Computed values

Co3 Ga2 Sr1 [P6/mmm] | DFT-HSE06 (remark: doubtful) | V/N: 17.7 A^3/atom
Cd1 O6 Te1 Ti1 [P312] | DFT-PBEsol | lowest optical phonon frequency at Γ (imaginary shown as negative): 79.04 cm⁻¹ | direction-averaged optical dielectric constant: 5.001 | directionally averaged long-wavelength refractive index: 2.236 | extraordinary minus ordinary refractive index: -0.331
Au1 P1 S2 [Cm], +2.4% uniaxial strain along [001], other dimensions held | HSE06+D3 | lowest optical phonon frequency at Γ (imaginary shown as negative): 92.68 cm⁻¹
Nb2 Pt1 S8 Ti1 [P3m1], -1.2% biaxial strain in the (0001) plane | rVV10 | V/N: 19.6 A^3/atom